HSE06 run on MgCr2Se4 (space group Fd-3m) finished: calculated electronic band gap = 1.6 eV
r2SCAN run on SrCaPt8B2 (space group P6/mmm) finished: net magnetization = 0.0 μB/atom
r2SCAN run on half-Heusler ScPdBi (space group F-43m) finished: ρ_calc = 8.84 g cm⁻³, energy relative to competing phases = -143 meV per atom, cohesive energy of the solid = 4.38 eV atom⁻¹
r2SCAN run on RhPt3 (space group I4/mmm) finished: E_form = 0.0 eV atom⁻¹
r2SCAN+rVV10 run on Ba11Cd6Sb12 (space group C2/m) finished: ρ_calc = 5.78 g cm⁻³, energy relative to competing phases = -2 meV per atom, cohesive energy of the solid = 3.32 eV atom⁻¹
r2SCAN run on orthorhombic barium chloride finished: E_form = -2.9 eV atom⁻¹; vs measured: formation enthalpy -204.2 kcal/mol
the RPA on formation and cohesion (on r2SCAN's orbitals) run on wollastonite (CaSiO3) (space group P-1) finished: RPA cohesive energy = 6.00 eV atom⁻¹, RPA-calculated E_form = -3.32 eV atom⁻¹; vs measured: formation enthalpy -378.6 kcal/mol (β (wollastonite), 298 K)
r2SCAN+U run on Cu3Mn3O8 (space group P43212) finished: largest site-resolved magnetic moment = 2.83 μB, net magnetization = 0.65 T, lowest energy among non-FM spin configurations, referenced to FM = -23 meV per magnetic atom
r2SCAN run on ScIrO4 (space group P2/c), (11-1) slab finished: workfunction = 5.6 eV
diffusion Monte Carlo on cohesion (with LDA's fixed nodes, against r2SCAN) run on Ca4AsCl5 (space group C2/m) finished: ΔE_coh (DMC − DFT) = -0.05 eV atom⁻¹
r2SCAN run on AgZnGaTe3 (space group Cm) finished: E_form = -0.4 eV atom⁻¹
r2SCAN run on Hf3Cr2Ga6 (space group Pmmn), (110) slab finished: γ_surf = 1.7 J/m2